DFT results

Calculations on CaGe2Pd2 (I4/mmm, #139) with r2SCAN meta-GGA yield a magnetization M of 0.0 μ_B/atom.
With r2SCAN meta-GGA, we obtain for HfSb2Ti3 (I4mm, #107) a magnetization M of 0.0 μ_B/atom.
With r2SCAN meta-GGA, we obtain for Al3La2Pt4 (Cmce, #64) a magnetization M of 0.0 μ_B/atom.
With r2SCAN meta-GGA, we obtain for Cu16Fe7ScSe32Sn8 (I-42m, #121) (remark: the magnetic order is undecided) a magnetization M of 0.1 μ_B/atom.
With r²SCAN+rVV10, we obtain for Cs2HgSiTe4 (I-42m) a magnetization M of 0.0 μ_B/atom.
Calculations on Cu2DyGa2 (P4/nmm, #129) with r2SCAN meta-GGA (remark: 4f moments left out) yield a magnetization M of 0.0 μ_B/atom.
Calculations on defect chalcopyrite cadmium indium selenide with r²SCAN+rVV10 yield a magnetization M of 0.0 μ_B/atom.
Calculations on CrSe8Ti3 (R-3m, #166) with r²SCAN+rVV10 (remark: the magnetic order is undecided) yield a magnetization M of 0.0 μ_B/atom.
With r2SCAN meta-GGA, we obtain for orthorhombic iron tetraboride (remark: the magnetic order is undecided) a magnetization M of 0.0 μ_B/atom.
Calculations on C4Ta2Ti3 (C2/m, #12) with GGA-PBEsol yield a magnetization M of 0.0 μ_B/atom.
Calculations on KO7V3 (Pmmn, #59) with r2SCAN meta-GGA (remark: the magnetic order is undecided) yield a magnetization M of 0.0 μ_B/atom.
With r2SCAN meta-GGA, we obtain for MoP16Pt16Y15 (Fmm2, #42) a magnetization M of 0.0 μ_B/atom.
Calculations on ReOs (P-6m2) with r2SCAN meta-GGA yield a magnetization M of 0.0 μ_B/atom.
Calculations on CaRhSi3 (I4mm, #107) with GGA-PBEsol yield a magnetization M of 0.0 μ_B/atom.
Calculations on CoNaO6SmW (P2_1, #4) with r²SCAN+rVV10 (remark: 4f moments left out) yield a magnetization M of 0.0 μ_B/atom.
Calculations on B4C4Nb7 (Immm, #71) with r2SCAN meta-GGA yield a magnetization M of 0.0 μ_B/atom.
With r²SCAN+U, we obtain for Bi2NiO6 (P4_2/mnm, #136) a magnetization M of 0.0 μ_B/atom.
With r²SCAN+rVV10, we obtain for Al2BiS4 (P4/nnc, #126) a magnetization M of 0.0 μ_B/atom.
With r2SCAN meta-GGA, we obtain for HNOTh (P2_1/m, #11) a magnetization M of 0.0 μ_B/atom.
Calculations on CaCu4Si4Y (P4/mmm, #123) with GGA-PBEsol yield a magnetization M of 0.0 μ_B/atom.
Calculations on SrSn2As2 (R-3m) with r²SCAN+rVV10 yield a magnetization M of 0.0 μ_B/atom.
With r2SCAN meta-GGA, we obtain for Mn16Rh15HgSi16 (Cm) a magnetization M of 1.3 μ_B/atom.
Calculations on YHfB4 (Pmmm) with r2SCAN meta-GGA yield a magnetization M of 0.0 μ_B/atom.
With r2SCAN meta-GGA, we obtain for gadolinium orthosilicate (Pnma, #62) (remark: the magnetic order is undecided) a magnetization M of 0.4 μ_B/atom.